compound	symmetry	functional	result
BeCN₂	Cm	r²SCAN+SOC	SOC-induced valence-band spin splitting 0.00 meV; CB spin splitting 0.00 meV
NaCd(BF₄)F₂	C2	r²SCAN+SOC	SOC-induced valence-band spin splitting 5 meV; valence-band linear Rashba/Dresselhaus spin-splitting coefficient 0.07 eV Å; CB spin splitting 0.00 meV
LiAl2PN4	I-42m	r²SCAN+SOC	SOC-induced valence-band spin splitting 0.00 meV; CB spin splitting 0.00 meV
AlSnSbO₆	P3̄1c	r²SCAN+SOC	SOC-induced valence-band spin splitting 0.00 meV; valence-band linear Rashba/Dresselhaus spin-splitting coefficient 0.00 eV Å; CB spin splitting 0.00 meV; spin-splitting coefficient αCB 0.00 eV Å
CaAgGaF6	P-31c	r²SCAN+SOC	SOC-induced valence-band spin splitting 0.00 meV; valence-band linear Rashba/Dresselhaus spin-splitting coefficient 0.00 eV Å; CB spin splitting 0.00 meV; spin-splitting coefficient αCB 0.00 eV Å
Cs₅SiP₃	Pnma	r²SCAN+SOC	SOC-induced valence-band spin splitting 0.00 meV; valence-band linear Rashba/Dresselhaus spin-splitting coefficient 0.00 eV Å; CB spin splitting 0.00 meV; spin-splitting coefficient αCB 0.00 eV Å
C₇H₆O₂S₅	P2₁	r²SCAN+SOC	SOC-induced valence-band spin splitting 4 meV; CB spin splitting 0.00 meV
lead(II) zirconate	Pnma	r²SCAN+SOC	SOC-induced valence-band spin splitting 0.00 meV; valence-band linear Rashba/Dresselhaus spin-splitting coefficient 0.00 eV Å; CB spin splitting 0.00 meV; spin-splitting coefficient αCB 0.00 eV Å
Mg₂CdBr₆	P3̄1m	r²SCAN+SOC	SOC-induced valence-band spin splitting 0.00 meV; valence-band linear Rashba/Dresselhaus spin-splitting coefficient 0.00 eV Å; CB spin splitting 0.00 meV; spin-splitting coefficient αCB 0.00 eV Å
Ca₂SnI₆	P3̄1m	r²SCAN+SOC	SOC-induced valence-band spin splitting 0.00 meV; valence-band linear Rashba/Dresselhaus spin-splitting coefficient 0.00 eV Å; spin-orbit split-off energy of the conduction band 0.33 eV; CB spin splitting 0.00 meV; spin-splitting coefficient αCB 0.00 eV Å
AuIn5Te8	C2	r²SCAN+SOC	SOC-induced valence-band spin splitting 5 meV; valence-band linear Rashba/Dresselhaus spin-splitting coefficient 0.21 eV Å; CB spin splitting 0.00 meV; spin-splitting coefficient αCB 0.27 eV Å
elpasolite Cs₂NaScBr₆	-	r²SCAN+SOC	SOC-induced valence-band spin splitting 0.00 meV; valence-band linear Rashba/Dresselhaus spin-splitting coefficient 0.00 eV Å; CB spin splitting 0.00 meV; spin-splitting coefficient αCB 0.00 eV Å
C₂₀H₂₈Na₂O₂₆Zn	C2/m	r²SCAN+SOC	SOC-induced valence-band spin splitting 0.00 meV; valence-band linear Rashba/Dresselhaus spin-splitting coefficient 0.00 eV Å; CB spin splitting 0.00 meV; spin-splitting coefficient αCB 0.00 eV Å
beta-magnesium pyrovanadate	-	r²SCAN+SOC	SOC-induced valence-band spin splitting 0.00 meV; valence-band linear Rashba/Dresselhaus spin-splitting coefficient 0.00 eV Å; CB spin splitting 0.00 meV; spin-splitting coefficient αCB 0.00 eV Å
C₂H₆Cd	P2₁/c	r²SCAN+SOC	SOC-induced valence-band spin splitting 0.00 meV; valence-band linear Rashba/Dresselhaus spin-splitting coefficient 0.00 eV Å; CB spin splitting 0.00 meV; spin-splitting coefficient αCB 0.00 eV Å
Tl2BeSnS4	I-4	r²SCAN+SOC	SOC-induced valence-band spin splitting 0.00 meV; CB spin splitting 320 meV
tetraphosphorus trisulfide diiodide	P1̄	r²SCAN+SOC	SOC-induced valence-band spin splitting 0.00 meV; valence-band linear Rashba/Dresselhaus spin-splitting coefficient 0.00 eV Å; CB spin splitting 0.00 meV; spin-splitting coefficient αCB 0.00 eV Å
ZrSnO₄	I4₁/a	r²SCAN+SOC	SOC-induced valence-band spin splitting 0.00 meV; valence-band linear Rashba/Dresselhaus spin-splitting coefficient 0.00 eV Å; CB spin splitting 0.00 meV; spin-splitting coefficient αCB 0.00 eV Å
Al₂SnS₄	Cccm	r²SCAN+SOC	SOC-induced valence-band spin splitting 0.00 meV; valence-band linear Rashba/Dresselhaus spin-splitting coefficient 0.00 eV Å; CB spin splitting 0.00 meV; spin-splitting coefficient αCB 0.00 eV Å
K₂NaCo(NO₂)₆	Fm3̄	r²SCAN+SOC	SOC-induced valence-band spin splitting 0.00 meV; valence-band linear Rashba/Dresselhaus spin-splitting coefficient 0.00 eV Å; CB spin splitting 0.00 meV; spin-splitting coefficient αCB 0.00 eV Å
FrRb₄I₅	R3̄m	r²SCAN+SOC	SOC-induced valence-band spin splitting 0.00 meV; valence-band linear Rashba/Dresselhaus spin-splitting coefficient 0.00 eV Å; CB spin splitting 0.00 meV; spin-splitting coefficient αCB 0.00 eV Å
C₄H₁₀BN₃	P2₁/c	r²SCAN+SOC	SOC-induced valence-band spin splitting 0.00 meV; valence-band linear Rashba/Dresselhaus spin-splitting coefficient 0.00 eV Å; CB spin splitting 0.00 meV; spin-splitting coefficient αCB 0.00 eV Å
AgTaMoO₆	P3̄1c	r²SCAN+SOC	SOC-induced valence-band spin splitting 0.00 meV; valence-band linear Rashba/Dresselhaus spin-splitting coefficient 0.00 eV Å; CB spin splitting 0.00 meV; spin-splitting coefficient αCB 0.00 eV Å
cadmium dichloride	P3̄m1	r²SCAN+SOC	SOC-induced valence-band spin splitting 0.00 meV; valence-band linear Rashba/Dresselhaus spin-splitting coefficient 0.00 eV Å; CB spin splitting 0.00 meV; spin-splitting coefficient αCB 0.00 eV Å